Simulation summary

r2SCAN+rVV10 gives methoxo(methyl)bis(methylcyclopentadienyl)hafnium adsorbed on clean TiN(100) surface (1.16 nm² cell) a shortest distance from the molecule's O to the surface's Ti of 2.40 Å, a Δd_max(Hf–O)/d_0 upon adsorption of 6 % and a net QTAIM (Bader) charge of the adsorbed species of -0.16 e.